{"formula": "LiNaAg2O2", "sg": "C2/c", "xc": "DFT (PBE)", "calculated maximum gap around the Fermi energy [eV]": 1.083, "calculated energy of the lowest unoccupied state relative to the highest occupied state [eV]": 1.083}
{"formula": "In₅P₃Bi₂", "sg": "I4̄m2, No. 119", "case": "(100) slab, thickness t = 8.8 Å", "xc": "DFT (r2SCAN)", "calculated E_g^dir [eV]": 0.393}
{"formula": "SnSi5C6", "sg": "P3m1", "case": "neutral C interstitial, 36-atom cell, from the pure elements", "xc": "DFT (PBE)", "formation enthalpy [eV]": 5.28}
{"formula": "Janus PtSSe", "sg": "P3m1", "case": "sheet, 3 layers", "xc": "DFT (r2SCAN)", "remark": "doubtful", "electron affinity χ [eV]": 5.77}
{"formula": "Ge₃N₄", "sg": "P31c, No. 159", "case": "C_N defect (site 3 of 4), substituted fraction x = 1/16", "xc": "DFT (PBE)", "total spin magnetic moment of the cell [Bohr magnetons]": 1, "maximum spin magnetic moment on a single atom [Bohr magnetons]": 0.846}
{"formula": "ZrTiO4", "sg": "I41/a", "case": "(001) surface, 10.4 Å film", "xc": "DFT (PBE)", "E_vac − E_VBM [eV]": 7.35}
{"formula": "ScInN₂", "sg": "Pmmn, No. 59", "xc": "DFT (PBEsol)", "remark": "without LO-TO splitting", "highest Γ-point phonon frequency [cm-1]": 568}
{"formula": "Hf₂ZrIn₃C₆", "sg": "P2/m, No. 10", "xc": "DFT (PBEsol)", "mean atomic volume [Å^3/atom]": 13.0}
{"formula": "Mg₂ZnO₃", "case": "(001)-oriented film, around 9 Å thick, {110} surface in the parent cubic setting", "xc": "DFT (LDA)", "E_vac − E_VBM [eV]": 4.30}
{"formula": "tungstenite (WS₂)", "sg": "P6₃/mmc, No. 194", "case": "Mo_W defect, +2.4% (0001) epitaxial strain, dopant fraction 1/8", "xc": "GFN1-xTB (tight binding)", "calculated maximum gap around the Fermi energy [eV]": 1.482, "calculated energy of the lowest unoccupied state relative to the highest occupied state [eV]": 1.482, "observed": "undoped WS2 (2H, P63/mmc): band gap 1.4 eV (bulk, indirect)"}
{"formula": "Cu₃Zn", "sg": "Pmmm, No. 47", "xc": "DFT (PBEsol)", "enthalpy of formation [eV/atom]": -0.05, "observed": "Cu3Zn (phase not stated): formation enthalpy -30.1 kJ/mol (298 K)"}
{"formula": "hcp Rh", "case": "(0001) slab, thickness t = 8.7 Å", "xc": "DFT (PBEsol)", "surface energy γ [J/m^2]": 2.32}
{"formula": "LiAlO₂", "sg": "P3m1, No. 156", "case": "Pb_Al defect, substituted fraction x = 1/9", "xc": "r²SCAN0", "calculated maximum gap around the Fermi energy [eV]": 4.759, "calculated energy of the lowest unoccupied state relative to the highest occupied state [eV]": 0.000, "total spin magnetic moment of the cell [Bohr magnetons]": 1, "maximum spin magnetic moment on a single atom [Bohr magnetons]": 0.217}
{"formula": "GaB₂N₃", "sg": "Imm2, No. 44", "xc": "HSE06@PBE", "calculated E_g^dir [eV]": 4.591}
{"formula": "CoAsS", "sg": "P2₁3, No. 198", "xc": "PET-OMat-S+D3(BJ) (machine-learned potential)", "enthalpy of formation [eV/atom]": -0.58}
{"formula": "h-TiAl₂", "case": "(100) slab, thickness t = 7.9 Å", "xc": "RPBE", "remark": "doubtful: it includes the strain energy of another functional's geometry", "surface energy γ [J/m^2]": 1.61}